Simulation summary

At the GFN1-xTB (tight binding) level, In7P2As5 in No. 160 shows a bulk modulus of 57 GPa.